Computed values

Q: What does hybrid DFT (HSE06) give for interstitial H near the interface of SiO2 on Si(001) (0.4 Å into the amorphous SiO2 from interface 1, bonded to 1 O at charge +1, bonded to 1 Si at charge -1) (remark: one site in one model; this method missed its lab check)?
A: The E(+1/-1) − EV, with EV of Si is 0.84 eV, the E_CBM(Si) − ε(+1/-1) is 0.29 eV, the +1/-1 trap level above the valence band edge of amorphous SiO₂ is 4.44 eV and the trap level (+1/-1) below EC of a-SiO₂ is 3.03 eV.